crystal  space group  method  density of states within about 0.2 eV of the Fermi level [states/eV per atom]  shear modulus (Hill average) [GPa]  Young's modulus (Hill average) [GPa]  elastic constant C11 [GPa]  elastic constant C12 [GPa]  elastic constant C44 [GPa]
Be5Cu  #216  LDA  0.151  149.2  331.7  340.4  43.10  149.6